Computed values

Calculations on the (010) surface of In5Ge (Cmmm) (8.2 Å film) with DFT-HSE06 (remark: doubtful) yield an E_vac − EF of 3.92 eV.

With rVV10, we obtain for a 2D form of MoReS3Se (#8) (3 ML) (remark: doubtful) an E_vac − EF of 4.38 eV.